DFT results

amorphous InGaZnO4 with a low mass density of 5.24 g cm⁻³, Ga atom (neighbours O at 1.82, 1.83, 1.87 and 1.97 Å; nearest metal Ga at 2.98 Å; 4.3 Å from the defect) at an O vacancy (charge +1; the missing O was bonded to 1 In and 3 Zn; nearest metals In at 1.9 Å, Zn at 2.3 Å, Zn at 2.3 Å, Zn at 2.5 Å and Ga at 3.8 Å) by LAK on r2SCAN geometries (remark: not checked against measurements; a learned potential made the glass; the isotropic part lacks core polarization; this form is never the stable one in HSE06) → ⁶⁹Ga Fermi-contact hyperfine constant 48.0 MHz, ⁶⁹Ga hyperfine tensor principal component with the smallest absolute value 45.6 MHz, ⁶⁹Ga hyperfine principal value (intermediate in magnitude) 46.5 MHz, ⁶⁹Ga hyperfine tensor eigenvalue of greatest magnitude 51.8 MHz
elementary step H2O* → OH* + H* on O-covered Mo(110) with 15.2 preadsorbed O atoms per nm², supercell area of 1.12 nm² by r2SCAN+rVV10//rev-vdW-DF2 (remark: the same calculation in rev-vdW-DF2 missed its lab check on clean surfaces' barriers; the surface itself rearranges; the barrier may be too high, as the path starts above the reactants' lowest state; the layer rearranges into a higher form than its reference, and a lower one may exist) → activation energy from the adsorbed reactant 4.42 eV, reverse Ea relative to isolated adsorbed products 3.41 eV
Ru(0001), with a full layer of H in fcc hollows, N atom (in C11H24N3Zr, which has no bond to the surface; bonded to 2 C and Zr; one of 2 alike) of reacted ZrCp(NMe2)3 (turned into C11H24N3Zr (with H from the slab, with no bond to the surface)), coverage 0.99 per nm² by PBEsol ΔSCF on r2SCAN+rVV10 geometries (remark: not checked against measurements; other products may be lower; the hole is probably overscreened in this small cell; a charge-transfer final state, so the main line may lie higher) → N 1s photoemission binding-energy shift ΔEb from the N site bonded to 2 C and Zr in the gas-phase (C5H5)Zr(NMe2)3 precursor, corrected by adding the surface's pre-adsorption work function 1.56 eV
BPSG oxide with atomic ratios B/Si = 3/14 and P/Si = 2/14 (simulation cell Si28B6P4O75), reaction B-O + H2 → B-H + H-O of one molecule with one B-O bond, B–O scission at a site chosen as representative, 1.35 Å bond, target B bound to 3 O, leaving-group O shared by 1 B and 1 Si with a bridging angle of 149° by PBE0-D3(BJ) on r2SCAN+rVV10 geometries (remark: the glass is a bond-switching model; the attacked bond doesn't fully break) → calculated Γ-point band gap of the cell at the transition state 7.74 eV, calculated Γ-point electronic gap of the cell in the reaction's final state 7.57 eV
hexagonal TaN (#189), O_{i}, O at its preferred site, with 4 Ta and 6 N in its coordination shell by r2SCAN meta-GGA → minimum O-Ta distance 2.03 Å, minimum O-N distance 2.38 Å, separation of the oxygen atom from the closest ideal O-neighboring tantalum lattice site 1.96 Å
the gas-phase dissociative ionization e⁻ + MoF2(NH2) → MoF2 + NH2⁺ + 2 e⁻ by B2GP-PLYP-D3(BJ)//ωB97X-D3(BJ) (remark: not checked against measurements) → 0 K thermochemical limit for the reaction 14.86 eV
thermal ALD of IrAl on Al/Ir-terminated IrAl(110) from Ir(CH2CHCH2)3, then AlI3, then H2, doses: 10 Pa for 2 s then 100 Pa for 10 s then 100 Pa for 10 s, with 5 s purges by a mean-field microkinetic model on r2SCAN+rVV10//rev-vdW-DF2 (worse than guessing on published processes) (remark: this model missed its lab check; the model has no sink for the precursor's carbon, so any that stays limits growth; self-limited growth) → net Al deposition per ALD cycle at 200 °C 0.95 atoms/nm², net Ir deposition per ALD cycle at 200 °C 0.95 atoms/nm², net Al deposition per ALD cycle at 300 °C 1.3 atoms/nm², net Ir deposition per ALD cycle at 300 °C 1.3 atoms/nm², net Al deposition per ALD cycle at 400 °C 1.1 atoms/nm², net Ir deposition per ALD cycle at 400 °C 1.1 atoms/nm²
Ge, Ba_{Ge}, chemical potentials referenced to the elemental phases by r2SCAN with HSE06 band edges (remark: an unsure finite-size correction; not converged with the cell's size; not checked against measurements) → formation energy for EF in the middle of the band gap 2.27 eV, lowest-formation-energy charge state at midgap -1 e
antipolar orthorhombic Pbca Hf0.5Zr0.5O2 with a titanium cation fraction of 3.12%, no applied stress, one SQS realization with cell contents Zr16Hf15TiO64 by HSE06 on r2SCAN+rVV10 geometries (remark: not checked against measurements) → energy relative to the polar orthorhombic Pca2_1 phase -8.6 meV per formula unit
clean W(110), F atom (bonded to 3 W of the surface) of reacted MoF6 (split into F4Mo (on W) and 2 × F (on W)), 0.88 nm⁻² coverage by r2SCAN+rVV10 (remark: other products may be lower) → shortest adsorbate–surface F–W distance 2.11 Å, length of the longest bond from fluorine to surface tungsten 2.34 Å, height relative to the topmost heavy atom of the surface before adsorption 1.5 Å
cubic NiAl (#221), freestanding [100]-oriented nanowire, 0.79 nm in diameter,, Al6Ni6 per period, 12 atoms in total by PBEsol on rescaled r2SCAN geometries (remark: functionals differ widely on its moments; its moments gain little, and may vanish with more k-points) → DOS at EF 0.640 states/(eV atom)
a 6-atom Ru cluster on bare α-MoO3(010), lowest form found, unreacted with the surface by r2SCAN+rVV10 (remark: this method missed its lab check) → cluster binding energy per atom vs. separated adatoms on the surface (positive = bound) 0.76 eV, formation energy per atom with respect to bulk metal 2.12 eV, per-atom atomization energy of the supported cluster, to free atoms and the bare surface 4.55 eV, binding energy relative to separate adsorbed clusters of 4 and 2 atoms (positive if bound) 0.42 eV, binding energy relative to separate adsorbed clusters of 3 and 3 atoms (positive if bound) 0.49 eV